Simulation summary

DFT (r2SCAN) run on Y₃MgO (Pm3̄m) finished: nearest neighbours (Y–O) = 2.42 Å, nearest neighbours (Y–Mg) = 3.42 Å
DFT (r2SCAN) run on Y₄PdGa (C2/c) finished: nearest neighbours (Y–Pd) = 2.81 Å, nearest neighbours (Y–Ga) = 3.00 Å
DFT (r2SCAN) run on VWAsP (Pmn2₁) finished: nearest neighbours (W–P) = 2.37 Å, nearest neighbours (V–P) = 2.44 Å, nearest neighbours (V–As) = 2.49 Å
DFT (r2SCAN) run on Ca₃C₃I₂ (Cmcm) finished: nearest neighbours (C–C) = 1.34 Å, nearest neighbours (Ca–C) = 2.56 Å, nearest neighbours (Ca–I) = 3.06 Å
DFT (r2SCAN) run on Cu₃In (I4/mmm) finished: nearest neighbours (Cu–Cu) = 2.67 Å, nearest neighbours (Cu–In) = 2.67 Å
r2SCAN+rVV10 run on La6CoBr10 (P-1) finished: nearest neighbours (La–Co) = 2.54 Å, nearest neighbours (La–Br) = 2.98 Å
r2SCAN+rVV10 run on Te₃Se (Im3̄m) finished: nearest neighbours (Te–Se) = 3.08 Å, nearest neighbours (Te–Te) = 3.08 Å
DFT (r2SCAN) run on CrNiP2 (P63/mmc) finished: nearest neighbours (Ni–P) = 2.30 Å, nearest neighbours (Cr–P) = 2.35 Å
DFT (r2SCAN) run on NbV₆Mo₃ (P2₁/m) finished: nearest neighbours (V–Mo) = 2.58 Å, nearest neighbours (V–V) = 2.64 Å, nearest neighbours (Nb–V) = 2.67 Å
DFT (r2SCAN) run on ScTiSnC (P-3m1) finished: nearest neighbours (Ti–C) = 2.18 Å, nearest neighbours (Sc–C) = 2.25 Å, nearest neighbours (Ti–Sn) = 2.97 Å
DFT (r2SCAN) run on Sr₂ZnAl (P2₁/m) finished: nearest neighbours (Zn–Al) = 2.55 Å, nearest neighbours (Sr–Zn) = 3.27 Å
DFT (r2SCAN) run on Sc3ZrS4 (P2/c) finished: nearest neighbours (Sc–S) = 2.54 Å, nearest neighbours (Zr–S) = 2.58 Å
DFT (r2SCAN) run on Ba₁₀Ag₄Au (R3̄m) finished: nearest neighbours (Ba–Au) = 3.37 Å, nearest neighbours (Ba–Ag) = 3.50 Å
DFT (r2SCAN) run on La₁₂Cu₁₀O₃₁ (C2) finished: nearest neighbours (Cu–O) = 1.75 Å, nearest neighbours (La–O) = 2.27 Å
DFT (r2SCAN) run on GdRh3 (P63/mmc) finished: nearest neighbours (Rh–Rh) = 2.61 Å, nearest neighbours (Gd–Rh) = 3.01 Å
DFT (r2SCAN) run on Li₂LaInO₄ (I4̄2m) finished: nearest neighbours (Li–O) = 2.00 Å, nearest neighbours (In–O) = 2.07 Å, nearest neighbours (La–O) = 2.39 Å